First-principles data

Formula  Symmetry  Method  Result
Ca2Ru2Si2C  C2/m  DFT-r2SCAN  interband ε2 (3 eV) 12; interband ε2 (5 eV) 6.9
Sr2NiRh3Sn4  P-4m2  DFT-r2SCAN  interband ε2 (0.5 eV) 91; interband ε2 (0.75 eV) 51; interband ε2 (1 eV) 30; interband ε2 (1.25 eV) 22; interband ε2 (1.5 eV) 15; interband ε2 (2 eV) 11